Fluorine substituting for oxygen in M-neodymium orthotantalate was studied in the study of a defect in HSE06 (on r²SCAN's structures) (remark: 4f levels left out), where its dopant donor level below the conduction-band bottom, by HSE06 equals 0.89 eV and its defect's acceptor level by HSE06, above the valence-band top equals 4.95 eV. Within the study of a defect in HSE06 (with r²SCAN's lattice and size correction), fluorine substituting for oxygen in trigonal LaSbSiO6 (P312, #149) is found to have a dopant donor level below the conduction-band bottom, by HSE06 of 1.63 eV, a defect's acceptor level by HSE06, above the valence-band top of 4.26 eV and a defect's deepest level by HSE06, from the nearer band edge of 1.63 eV. F on O's site in MgZnO2 (R-3m) was studied in a hydrogen-like model (on r²SCAN's band mass) (remark: a hydrogen-like estimate), where its dopant donor level below the conduction-band bottom, by HSE06 equals 0.02 eV and its defect's deepest level by HSE06, from the nearer band edge equals 0.02 eV. F on O's site in KPb4(AsO4)3 (P63) was studied in the study of a defect in HSE06 (on r²SCAN+rVV10's structures), where its dopant donor level below the conduction-band bottom, by HSE06 equals 2.01 eV, its defect's acceptor level by HSE06, above the valence-band top equals 2.55 eV and its defect's deepest level by HSE06, from the nearer band edge equals 2.01 eV.